Simulation summary

B2 C1 S3 Zr6(100) surface [C2/m, #12] (22.5 Å thick) was studied in HSE, where its work function equals 3.54 eV.
Ba3 Mn1 N3(0001) surface [P6₃/m, #176] (5.4 Å thick) was studied in r2SCAN+rVV10, where its work function equals 2.40 eV.